First-principles data

Crystal  Symmetry  Functional  Remark  Result  experiment
CsAgNpBr5  C2/c  r2SCAN+U  -  magnetization M 0.00 Bohr magnetons per atom  -
TmPdSn  P-62m  r²SCAN  -  elastic tensor component C11 174 GPa; elastic tensor component C12 68.6 GPa; elastic tensor component C13 90.0 GPa; elastic tensor component C33 130 GPa; elastic tensor component C44 61.5 GPa  -
La6AsP2Te3  C2/m  r2SCAN+rVV10  -  elastic tensor component C44 69.1 GPa; elastic tensor component C55 32.5 GPa; elastic tensor component C66 26.6 GPa; elastic tensor component C15 20.0 GPa; elastic tensor component C25 -11.7 GPa; elastic tensor component C35 -9.5 GPa  -
LaYNi2  Amm2  r²SCAN  -  B_0 67 GPa  -
CaPtAs  I41md  r²SCAN  -  number of electrons in occupied 5d states per Pt atom 9.2; normalized first moment of the occupied Pt 5d projected density of states about E_F -3.44 eV; number of electrons in occupied 4s states per As atom 1.7; normalized first moment of the occupied As 4s projected density of states about E_F -11.59 eV; number of electrons in occupied 4p states per As atom 4.1; normalized first moment of the occupied As 4p projected density of states about E_F -3.54 eV  -
La2Pd3CuSb4  P-4m2  r²SCAN  -  unscreened Drude plasma frequency ħω_p 3.47 eV; lowest principal unscreened plasma frequency 3.02 eV; energy of the lowest-lying plasmon 14.04 eV; absorptance averaged over the solar spectrum in the opaque limit 46 %; T_lum (film thickness 10 nm) 26 %; width of the hyperbolic frequency range 0.00 eV  -
TiPd12Sn3  P4/mmm  r²SCAN  -  spectral reflectance R(λ) at 450 nm 61 %; spectral reflectance R(λ) at 550 nm 68 %; spectral reflectance R(λ) at 633 nm 66 %; spectral reflectance R(λ) at 650 nm 65 %  -
C16H17N  P21  r2SCAN+rVV10  -  computed E_g (direct) 4.11 eV  -
Y4RhTe2S  P2/m  r2SCAN+rVV10  -  principal component of the electric field gradient at the rhodium site -11.2 ×10²¹ V/m²; Rh-site field-gradient asymmetry parameter 0.25; principal component of the electric field gradient at the sulfur site -0.95 ×10²¹ V/m²; S-site field-gradient asymmetry parameter 0.41; magnitude of the S quadrupole coupling constant 1.59 MHz; highest pure quadrupole resonance frequency of sulfur 0.817 MHz  -
V5MnRu4  P4/mmm  r²SCAN  -  Drude plasma energy ħΩ_p 4.69 eV; RMS Fermi velocity 3.50 ×10⁵ m/s; ρ_0λ product 8.51 ×10⁻¹⁶ Ω m²; lowest free-carrier plasma energy 3.53 eV; maximum plasma energy ħω_p 5.17 eV; ρ_0λ along the best axis 6.98 ×10⁻¹⁶ Ω m²  -
WO2Cl2  Pmc21  r2SCAN+rVV10  elastically unstable  density ρ 4.05 g/cc  WO2Cl2 (orthorhombic): density 4.67 g/cm³ (298 K)
Cs2KLaBr6  P21/c  r2SCAN + SOC  -  r²SCAN energy gap with spin-orbit interaction 4.52 eV  -
C4H2N2O2STl2  P21/c  r2SCAN+rVV10 shifted to the HSE06 gap  -  long-wavelength refractive index 2.19; ε_∞ 4.80; optical constant n at 589 nm 2.30; long-wavelength Δn 0.371; optical anisotropy Δn (589 nm) 0.436; Abbe's number 14  -
Rh2CrSn  P4/mmm  r²SCAN  -  ε_2^inter(0.5 eV) 44; ε_2^inter(0.75 eV) 39; ε_2^inter(1 eV) 44; ε_2^inter(1.25 eV) 37; ε_2^inter(1.5 eV) 32; ε_2^inter(2 eV) 20  -
Li8USe6  R-3  r2SCAN shifted to the HSE06 gap  -  ordinary-ray index of refraction at a wavelength of 589 nm 2.18; refractive index along the c axis at 589 nm 2.21  -
CaWN3  C2/m  r²SCAN  -  enthalpy of formation -0.83 eV per atom  -